| compound | space group | system | method | work function [eV] |
|---|---|---|---|---|
| LaRuCo2 | R3m | (11-20) surface, 8.3 Å film | DFT (PBEsol) | 3.72 |